Calculated properties

formula & space group & case & method & remark & result \\
\hline
Li$_2$O$_6$PTa & R3, no. 146 & - & GGA-PBEsol & - & enthalpy of formation -2.42 eV atom⁻¹ \\
GeSi$_5$ & C2/m, no. 12 & - & GGA-PBEsol & - & volume 20.4 Å3/atom \\
ScIn2GaO6 & P-6m2 & at 6 GPa & HSEsol & - & calculated energy gap 3.39 eV \\
Co$_2$O$_4$Ta & Imma, no. 74 & - & GGA-PBE & - & enthalpy of formation -1.51 eV atom⁻¹ \\
TiAl3O6 & R3 & - & GGA-PBE & - & magnetization M 0.10 μ_B/atom \\
Ga2TeSe & - & sheet, +1% uniaxial strain along a shortest lattice vector & GGA-PBE & doubtful & EA 4.41 eV \\
Pb3SnRu2O9 & P4/mmm & +1% biaxial strain in the (110) plane & GGA-PBE & doubtful: the average over energy may be far from the value at the Fermi level itself, and can even change the other way & density of states within about 0.4 eV of the Fermi energy 0.354 states/eV per atom; spin polarisation in the vicinity of the Fermi level -19.84 % \\
As$_2$LiO$_7$Sc & C2, no. 5 & [100] axis strained uniaxially by +2.4% & GGA-PBE & - & hole effective mass (harmonic mean over directions) 3.211 m_0 \\
InAlPSb & P3m1 & - & GGA-PBEsol & - & enthalpy of formation -0.18 eV atom⁻¹ \\
CsCl-type iron monoaluminide & - & (001) biaxial strain, ε$_∥$ = +1.6%, ε$_⊥$ = 0 & PET-OMat-S (machine-learned potential) & without LO-TO splitting & highest phonon wavenumber at q = 0 (without LO–TO splitting) 322 1/cm \\
Se$_6$Te$_2$V$_3$W & P3m1, no. 156 & - & GGA-PBE & - & magnetization M 0.23 μ_B/atom \\
In2GaAlO6 & R3, no. 146 & biaxially strained by +3% in the (0001) plane, cell otherwise fixed & HSE06@PBE & - & calculated energy gap 3.26 eV \\
Bi$_2$Cl$_2$IP & - & two-dimensional (2D) nanosheet & HSE & - & calculated minimum direct energy gap 1.941 eV \\
HfSnS4 & P-3m1 & - & HSE & - & calculated minimum direct energy gap 2.462 eV \\
Hf2ZrS6 & P-3m1 & -0.75% uniaxial strain along [1-100] & r2SCAN+D3(BJ) & - & E$_{strained}$ − E$_{unstrained}$ 0.567 meV per atom; σ (uniaxial, tension positive) -1.075 GPa \\
titanium monoxide (TiO) & P$\bar{6}$2m, no. 189 & - & LDA & doubtful & density of states within about 0.2 eV of the Fermi energy 0.142 states/eV per atom \\
CaO$_6$PbSn$_2$ & P4/mmm, no. 123 & - & GGA-PBE & - & volume 14.0 Å3/atom \\
Ge$_3$O$_8$Ti & C2/m, no. 12 & fixed Ge$_3$SiO$_8$ cell & LDA+U & - & hole effective mass (harmonic mean over directions) 1.312 m_0 \\
Mn$_3$PtTe$_4$ & C2/m, no. 12 & ferromagnetic order & GGA-PBE & doubtful: it includes the strain energy of another functional's geometry & enthalpy of formation -0.07 eV atom⁻¹ \\
Cr3Fe3Ge2 & P-6m2 & - & GGA-PBE & - & density of states within about 0.2 eV of the Fermi energy 0.854 states/eV per atom; spin polarisation in the vicinity of the Fermi level -5.31 %; largest on-site spin moment 1.925 μ_B \\
stannite Cu$_2$GeHgS$_4$ & I$\bar{4}$2m, no. 121 & +1.5% (001) biaxial strain & r²SCAN & - & E$_{strained}$ − E$_{unstrained}$ 2.268 meV per atom; mean in-plane stress σ$_∥$ (positive = tensile) 1.207 GPa \\
FePtNi & P3m1 & - & GGA-PBE & - & Drude plasma energy ħω_p along the c axis 5.025 eV; ρ$_{0λ}$ averaged over transport directions 6.805 10⁻¹⁶ Ω m²; basal-plane ρλ 5.635 10⁻¹⁶ Ω m²; ρ$_0$ × λ (∥ c) 11.64 10⁻¹⁶ Ω m² \\
Ge$_3$Si & P$\bar{4}$m2, no. 115 & [100] axis strained uniaxially by +1.5% & Tersoff (force field) & - & E$_{strained}$ − E$_{unstrained}$ 2.211 meV per atom; σ (uniaxial, tension positive) 2.158 GPa \\
B$_4$Fe$_5$Mn$_2$Pt & Pm, no. 6 & - & PET-OMat-S (machine-learned potential) & - & compression modulus 176 GPa \\
C$_3$Hf$_3$NTi & R3m, no. 160 & -1% (0001) biaxial strain & GGA-PBE & - & density of states within about 0.2 eV of the Fermi energy 0.148 states/eV per atom; E$_{strained}$ − E$_{unstrained}$ 4.242 meV per atom; mean in-plane stress σ$_∥$ (positive = tensile) -5.741 GPa \\
ClLiPY & R3m, no. 160 & - & LDA & - & hole effective mass (harmonic mean over directions) 1.587 m_0 \\
Ga3AlAs4 & Amm2 & at 6 GPa & GFN1-xTB (tight binding) & - & volume 21.6 Å3/atom \\
La2WO6 & I-42m & +1% biaxial strain in the (001) plane & GGA-PBE & - & E$_{strained}$ − E$_{unstrained}$ 1.244 meV per atom; mean in-plane stress σ$_∥$ (positive = tensile) 1.182 GPa \\
hafnium disulfide (HfS$_2$) & Pca2$_1$, no. 29 & - & r²SCAN & - & conduction-band effective mass 0.83 m_0 \\
CrN$_2$Ta & P$\bar{3}$m1, no. 164 & - & PW91 & - & density of states within about 0.2 eV of the Fermi energy 0.622 states/eV per atom; average band velocity magnitude at E$_F$ 2.854 10⁵ m/s; spin polarisation in the vicinity of the Fermi level 8.52 %; largest on-site spin moment 1.562 μ_B \\
nickel chloride (NiCl$_2$) & R$\bar{3}$m, no. 166 & fixed NiBr$_2$ cell & rev-vdW-DF2 & - & magnetization M 0.67 μ_B/atom \\
N$_2$NbTa & Imm2, no. 44 & +1.5% (001) biaxial strain & PET-MAD-S 1.6 (machine-learned potential) & - & E$_{strained}$ − E$_{unstrained}$ 10.26 meV per atom; mean in-plane stress σ$_∥$ (positive = tensile) 10.20 GPa \\